Calculated properties

α-cristobalite SiO2(101) surface with 4.9 single silanol groups per nm², gain peak (mostly the O-H stretch of OH bonded to Si; the lower in wavenumber of 2 such) in the infrared difference spectrum (after less before, reacting groups only, field normal to the surface, 20 cm-1 line width) of the step Zn-O-H* + HfCl4 → Zn-O-HfCl3* + HCl (earlier: ZnMe2 binds at O-H and loses Me as CH4, then H2O replaces the grafted group's Me with OH, releasing CH4), cell area 1.6 nm² by r2SCAN+rVV10 (remark: such values missed their lab check in r2SCAN+rVV10; the product may have lower forms) -> harmonic wavenumber 3764 cm-1